DFT results

PBEsol predicts that Ba2ZrPbO6 (P4/mmm) (+2% uniaxial strain along [001], other dimensions held) has a mean distance to the nearest neighbour of 2.283 Å, a shortest distance from Zr to its first shell of neighbours of 2.090 Å and a longest distance from Zr to its first shell of neighbours of 2.116 Å.